Benchmark for CrS (P63/mmc)

Lattice constant c: expt.: 5.75 Å (NiAs type) | calculated: GGA-PBEsol 5.659 Å